Computed values

DFT (LDA) predicts that Ta2Nb2AsP7 [P1, No. 1] (remark: doubtful: it includes the strain energy of another functional's geometry) has an alloy formation enthalpy from the Cm parent compounds TaNbAs4 and TaNbP4 of 7.668 meV per atom.

HISS gives Ta2Nb2As7P [P1, No. 1] an alloy formation enthalpy from the Cm parent compounds TaNbAs4 and TaNbP4 of 7.983 meV per atom.